[r2SCAN+rVV10] 180° DW on (010) in o-Hf0.944La0.028Ta0.028O2 (Pca21), with the tetragonal pattern kept and the polar layers in register, one random arrangement of 216 sites: mean bond length of Hf (inside a domain) = 2.147 Å, mean bond length of La (inside a domain) = 2.381 Å, mean bond length of Ta (inside a domain) = 2.068 Å, mean bond length of Hf (at the wall) = 2.128 Å
[r2SCAN+rVV10] vacancy-compensated Tb-doped Pca2₁ HfO2, Tb on 12.5% of cation sites and vacancies on 3.12% of O sites, stress-free, one quasi-random Hf28Tb4O62 cell: mean bond length of Hf = 2.125 Å